1. MgZn2In4Al3SnSbN12 [P1, triclinic]: r2SCAN+rVV10 mean atomic volume 13 Å^3/atom
2. Ba5Ta2O10 [Ama2, orthorhombic]: hybrid DFT (HSE06) computed electronic band gap 4.3 eV
3. La2Au5Ge3 [Ibam], (211) surface: DFT (r2SCAN) surface formation energy 0.9 J/m2
4. Ni6Au3Ga2 [P-1, triclinic]: DFT (r2SCAN) bulk modulus B_0 165 GPa
5. (21-30) RuIr3Zn12 surface [P-6m2, hexagonal]: DFT (r2SCAN) surface formation energy 1.3 J/m2
6. LiAlGe2P4 [Pc, monoclinic]: DFT (r2SCAN) calculated density 3.10 g/cm³, crystal binding energy relative to isolated atoms 3.66 eV atom⁻¹
7. ScZr2V3N3 [Pmm2, orthorhombic], hydrogen in an interstitial position: DFT (r2SCAN) binding energy of a single interstitial H atom 0.78 eV, ΔV on adding one H atom -1.0 Å^3, net cell magnetic moment change ΔM for one added H atom -0.08 μ_B
8. CaAl2Te4 [R-3m, rhombohedral]: optB88-vdW ΔH_f -0.8 eV atom⁻¹